{"formula": "VIn3O6", "sg": "R-3", "case": "start: r²SCAN+U", "xc": "spin-polarised G0W0@r2SCAN+U (with r2SCAN+U's spin-orbit coupling added)", "E(lowest unoccupied d) − E_C (G₀W₀/r²SCAN+U, with SOC) [eV]": 1.34}
{"formula": "Ni2V2NbTa", "sg": "Amm2", "case": "(100) slab, ISPIN = 1", "xc": "r2SCAN", "γ_surf [J m-2]": 2.7}
{"formula": "bromine nitrate (NO3Br)", "sg": "P2_12_12_1", "xc": "HSE06", "calculated energy gap [eV]": 3.7}
{"formula": "Sn4GeTe4Se", "sg": "R3m", "case": "(10-17) slab", "xc": "r2SCAN+rVV10", "γ_surf [J m-2]": 0.4}